First-principles data

When dissociative ionization of gaseous AlCl3(AsH3) by electron impact to give AlCl3 + AsH3⁺ + 2 e⁻ is calculated with r2SCAN-D4//ωB97X-D3(BJ) (remark: not checked against measurements), the thermodynamic threshold energy at 0 K is 10.35 eV.
When an In atom (neighbours O at 2.08, 2.17, 2.20 and 2.21 Å; nearest metal In at 3.11 Å; 1.81 Å from the defect) with the most spin in its sphere at an O vacancy (charge +1; the missing O was bonded to 2 In and 2 Ga; nearest metals In at 1.8 Å, Ga at 2.0 Å, In at 2.3 Å, Ga at 2.8 Å and Ga at 3.4 Å) in amorphous In-Ga oxide (In:Ga = 2:1) is calculated with r2SCAN meta-GGA (remark: a learned potential made the glass; it may ionize in a larger cell; this form is never the stable one in HSE06), the integrated s spin density within the atom's PAW sphere is 0.091 electrons, the on-site p spin magnetisation within the PAW radius is 0.064 electrons and the d-projected spin population within the atomic PAW sphere is 0.004 electrons.
When Ta(CH3CH(CH2)CH3)Cl4* → TaCl4* + CH3CH(CH2)CH3* on the Al-terminated Al3Ta(110) surface is calculated with harmonic transition-state theory on optB88-vdW//rev-vdW-DF2 (remark: the same calculation in rev-vdW-DF2 missed its lab check on barriers), the log10 k_fwd (s⁻¹) at 200 °C is 8.1, the log10 k_fwd (s⁻¹) at 300 °C is 8.9 and the log10 k_fwd (s⁻¹) at 400 °C is 9.5.
When the gas-phase reaction [Zr(SMe)4]2 → 2 Zr(SMe)4 is calculated with a collision-limit estimate on ωB97M-V//PBE0-D3(BJ) (remark: not checked against measurements), the log10 of an upper bound on the high-pressure rate constant in s⁻¹ at 200 °C is 1.2, the log10 of an upper bound on the high-pressure rate constant in s⁻¹ at 300 °C is 4.7 and the log10 of an upper bound on the high-pressure rate constant in s⁻¹ at 400 °C is 7.1.
When F interstitial at the Σ3 (112)[1-10] symmetric tilt grain boundary in CsCl-type NiAl (best interstitial site found, one segregated atom per 0.80 nm² of boundary plane) is calculated with r2SCAN meta-GGA (remark: not checked against measurements), the energy change on segregation from an interstitial site in bulk NiAl (negative if energetically favourable) is -0.85 eV.
When Sc at an interstitial site (Sc_i) in Si (elemental silicon) (charge +2, spin 1/2, about C3v symmetry, nucleus: Si with 4 Si at 2.33 to 2.48 Å and 1 Sc at 2.49 Å, 2.49 Å from the atom with the most spin) is calculated with HSE06 hybrid DFT (remark: the isotropic part lacks core polarization), the isotropic hyperfine interaction with the ²⁹Si nucleus is -57.3 MHz and the axial spin-dipolar term b of the ²⁹Si A-tensor (A∥ = a_iso + 2b) is -3.77 MHz.
When the SiF3-NHSiH3 + H3O⁺ acid hydrolysis reaction in water (Si–N cleavage, silicon nitride cluster model) (extra explicit waters: 3, etchant: 1 M, mechanism: associative) is calculated with ωB97M-V/C-PCM//B3LYP-D4 (remark: this method missed its lab check; no saddle was found, so a constrained structure stands in for it; probably too high, as the hydronium must stay beside the bond), the ΔG‡ for Si-N bond cleavage via TS3 measured from the separated reactants at 25 °C is 44.3 kJ/mol.
We ran rev-vdW-DF2//r2SCAN+rVV10 on the etch step (*O)2(*S)SiF + CH3F(g) → (*O)2SiF2 + *S(CH3) (CH3F breaking the Si-S back bond; S in place of one of the site's O neighbours) on α-cristobalite SiO2(101) with 4.9 single silanols per nm² (1.63 nm² cell) (remark: r2SCAN+rVV10 missed its lab check on barriers) and found that its energy barrier from the adsorbed reactants to the transition state is 1.66 eV and its TS energy relative to isolated reactants is 1.29 eV.